Calculated properties

compound & method & result \\
\hline
surface with H$_3$CO–Si(O)–Si–OCH$_3$ dimers & VASP (PBE, initial state) & left-atom Si 2p core level shift 0.67 eV \\
surface of H$_3$CO–Si–Si–SH dimers strained by +1% & Quantum ESPRESSO (PBE, equivalent core) & left-atom Si 2p core level shift 0.79 eV \\
F–Si–Si–H surface dimer & Quantum ESPRESSO (PBE, equivalent core) & left-atom Si 2p core level shift 1.09 eV; Si 2p core-level shift of the right atom 0.17 eV \\
−1% strained Si surface made up of Cl-Si-Si-H dimers & VASP (PBE, half hole) & left-atom Si 2p core level shift 0.87 eV; Si 2p core-level shift of the right atom 0.24 eV \\
+1% strained Si surface made up of F-Si-Si-Cl dimers & VASP (PBE, half hole) & left-atom Si 2p core level shift 1.02 eV; Si 2p core-level shift of the right atom 0.72 eV \\
HCC–Si–CH2–Si–CCH dimers & Quantum ESPRESSO (PBE, equivalent core) & left-atom Si 2p core level shift 0.70 eV; Si 2p core-level shift of the right atom 0.70 eV \\
H–Si–Si(O)(O)–OH surface dimer & r²SCAN ΔSCF with a full core hole & left-atom Si 2p core level shift 0.47 eV; Si 2p core-level shift of the right atom 2.70 eV \\
surface of H$_3$C–Si–CH$_2$–Si–H dimers at an applied strain of +1.5% & VASP (PBE, half hole) & left-atom Si 2p core level shift 0.68 eV; Si 2p core-level shift of the right atom 0.45 eV \\
dimerized H$_3$C–Si(O)–Si–Br surface strained by +1.5% & Quantum ESPRESSO (PBE, equivalent core) & left-atom Si 2p core level shift 0.58 eV; Si 2p core-level shift of the right atom 0.46 eV \\
silicon dimer terminated by H$_3$CO– (left) and –NH$_2$ (right) & VASP (PBE, half hole) & left-atom Si 2p core level shift 0.90 eV; Si 2p core-level shift of the right atom 0.64 eV \\
−1.7% strained H$_2$N-Si-O-Si(NH)-F surface dimer & r²SCAN ΔSCF with a full core hole & left-atom Si 2p core level shift 1.45 eV; Si 2p core-level shift of the right atom 2.11 eV \\
F–Si–S–Si–PH$_2$ dimer configuration under +1% strain & Quantum ESPRESSO (PBE, equivalent core) & left-atom Si 2p core level shift 1.37 eV; Si 2p core-level shift of the right atom 0.65 eV \\
Cl–Si(O)(O)–Si–H dimer at a strain of +0.5% & Quantum ESPRESSO (PBE, equivalent core) & left-atom Si 2p core level shift 2.75 eV; Si 2p core-level shift of the right atom 0.40 eV \\
H$_2$N–Si–CH$_2$–Si–NH$_2$ surface dimer & VASP (PBE, initial state) & left-atom Si 2p core level shift 0.34 eV; Si 2p core-level shift of the right atom 0.14 eV \\
−1% strained surface of H$_2$N–Si–O–Si(NH)–OH dimers & VASP (PBE, half hole) & left-atom Si 2p core level shift 1.57 eV; Si 2p core-level shift of the right atom 1.93 eV \\
H3C–Si–Si(O)(O)–F dimers at −0.5% strain & Quantum ESPRESSO (PBE, equivalent core) & left-atom Si 2p core level shift 0.56 eV \\
H$_2$N-Si-CH$_2$-Si-CH$_3$ dimer configuration (strain ε = +2%) & Quantum ESPRESSO (PBE, equivalent core) & left-atom Si 2p core level shift 0.75 eV; Si 2p core-level shift of the right atom 0.59 eV \\
H–Si(O)–NH–Si–CH3 dimers at +1% strain & Quantum ESPRESSO (PBE, equivalent core) & left-atom Si 2p core level shift 1.29 eV \\
Si dimer terminated by H on the left atom and NH$_2$ on the right at a strain of +0.5% & r²SCAN ΔSCF with a full core hole & left-atom Si 2p core level shift 0.24 eV; Si 2p core-level shift of the right atom 0.60 eV \\
H$_2$N–Si(CH$_2$)–CH$_2$–Si–H dimer on a surface strained by +1.5% & Quantum ESPRESSO (PBE, equivalent core) & left-atom Si 2p core level shift 0.89 eV; Si 2p core-level shift of the right atom 0.59 eV \\
H3C–Si–NH–Si–CH3 dimers at +1% strain & r²SCAN ΔSCF with a full core hole & left-atom Si 2p core level shift 0.88 eV; Si 2p core-level shift of the right atom 0.89 eV \\
Si dimer terminated by H on the left atom and CCH on the right at a strain of −0.5% & VASP (PBE, half hole) & left-atom Si 2p core level shift 0.27 eV; Si 2p core-level shift of the right atom 0.55 eV \\
Si(O)(O)–Si dimer bearing H$_3$CO on the left and PH$_2$ on the right (−0.5% applied strain) & Quantum ESPRESSO (PBE, equivalent core) & left-atom Si 2p core level shift 2.99 eV; Si 2p core-level shift of the right atom 0.43 eV \\
dimerized H$_2$N–Si(O)–Si–H surface strained by −0.5% & Quantum ESPRESSO (PBE, equivalent core) & left-atom Si 2p core level shift 1.17 eV; Si 2p core-level shift of the right atom 0.18 eV \\